DFT results

1. MgC$_2$, slab cut parallel to the (110) plane, ≈14 Å thick, C → Ge substitution at the outermost C sites: DFT-HSE06 calculated smallest valence-to-conduction band gap at the same k-point 2.907 eV
2. (0001) ordered Sn$_{0.5}$Ge$_{0.5}$ surface (No. 194), slab thickness 21.2 Å, H-passivated: r2SCAN+D3(BJ) (remark: doubtful: the gap is so narrow that the bands may be crossed or inverted) calculated smallest valence-to-conduction band gap at the same k-point 0.095 eV
3. (001) GaYF$_6$ surface (No. 225), film 12.2 angstroms in thickness: DFT-HSE06 calculated smallest valence-to-conduction band gap at the same k-point 7.313 eV
4. (001) pseudobrookite-type TiSc$_2$O$_5$ surface, film 10.0 angstroms in thickness: HSE12s calculated smallest valence-to-conduction band gap at the same k-point 5.869 eV